Simulation summary

formula; symmetry; theory; atomic volume [A^3/atom]
Pb₂S₂SeSn₂Te; Cm, No. 8; vdW-DF2; 33
KRbSnTe₄Zn; I222, No. 23; r2SCAN+D3(BJ)-ATM; 34
ScAl3N4; Amm2; PET-OMat-S+D3(BJ) (machine-learned potential); 12
V3Co2Ir; C2/m; OFR2; 12